Calculated properties

PBEsol ΔSCF on HSE06 geometries gives a Si atom (bonded to 3 Si at 2.34 to 2.37 Å; 0.0 Å from the defect's centre; 0.3 Å into the Si from the interface) at a Si dangling bond (backed by three Si, a model of the Pb1 centre) (charge -1; 0.3 Å into the Si from the interface) in a stack of nitrided SiO2 film on the Si(001) substrate (remark: atoms' shifts narrowly missed their lab check; one small model of the interface; the frozen core made Si's shifts 12% too large in test molecules) a Si 2p XPS chemical shift from the mean binding energy inside the defect-free silicon of -1.33 eV, a Si 2p core-level shift in the initial-state approximation, relative to the average for atoms inside the silicon in the absence of the defect of -1.45 eV and a Si 2p final-state shift, referenced to the mean peak position in the interior of the pristine Si of 0.12 eV.